With PET-OMAD-S (machine-learned potential), we obtain for CuZn2Si (Pmm2) a frequency of the lowest Γ-point optical mode (negative values denote imaginary frequencies) of 47.29 cm-1.
With DFT-PBEsol, we obtain for ScAgSSe (No. 160) a frequency of the lowest Γ-point optical mode (negative values denote imaginary frequencies) of 62.28 cm-1.